* amorphous ternary oxide containing gallium and zinc in a mole ratio of 5 to 1, Ga atom (neighbours O at 1.83, 1.86, 1.90 and 1.93 Å; nearest metal Ga at 2.95 Å; 3.47 Å from the defect) at interstitial H (charge +1; as a hydroxyl; nearest metals Ga at 2.4 Å, Ga at 2.5 Å, Ga at 2.9 Å, Ga at 3.1 Å and Zn at 3.3 Å): HSE06 on r2SCAN geometries (remark: such values missed their lab check; a learned potential made the glass) C_Q(⁷¹Ga) -33.2 MHz, quadrupolar asymmetry parameter ηQ 0.85